Simulation summary

r2SCAN gives L12 Cu₃Al (Pm3̄m, #221) a density ρ of 7.48 g cm⁻³, a decomposition energy (negative if stable) of 11 meV/atom, a cohesive energy of 4.01 eV per atom and a DOS at E_F of 0.28 per eV per atom.

r²SCAN+U gives RaCu2O4 (Cmmm) a density ρ of 5.96 g cm⁻³ and a decomposition energy (negative if stable) of -32 meV/atom.

r2SCAN predicts that Gd3 O12 Sr1 Ti4 (Pm, #6) has a density ρ of 6.65 g cm⁻³, a decomposition energy (negative if stable) of 7 meV/atom, a cohesive energy of 6.81 eV per atom and a DOS at E_F of 0.18 per eV per atom.

r²SCAN+rVV10 gives CsYZnS3 (Cmcm) a density ρ of 3.97 g cm⁻³, a decomposition energy (negative if stable) of -15 meV/atom and a cohesive energy of 4.46 eV per atom.

Measurements on Sb2Se3 (Pnma) find a cohesive energy of 2.82 eV per atom (heats of formation). Measurements on Sb2Se3 (orthorhombic, Pnma) find a density of 5.81 g/cm³ (298 K). r²SCAN+rVV10 predicts that Sb₂Se₃ (antimony selenide) (P3̄m1, #164) has a density ρ of 5.75 g cm⁻³, a decomposition energy (negative if stable) of 21 meV/atom and a cohesive energy of 2.99 eV per atom.

r2SCAN predicts that Al1 Be2 K1 O4 (P3̄m1, #164) has a density ρ of 3.43 g cm⁻³ and a cohesive energy of 5.64 eV per atom.

r²SCAN+rVV10 predicts that B1 Nb1 O6 Te1 (P3, #143) has a density ρ of 4.87 g cm⁻³, a decomposition energy (negative if stable) of 64 meV/atom and a cohesive energy of 5.85 eV per atom.

r²SCAN+rVV10 predicts that Br2 Hf4 N4 Sb1 (R3̄m, #166) has a density ρ of 9.14 g cm⁻³, a decomposition energy (negative if stable) of 41 meV/atom, a cohesive energy of 6.45 eV per atom and a DOS at E_F of 0.10 per eV per atom.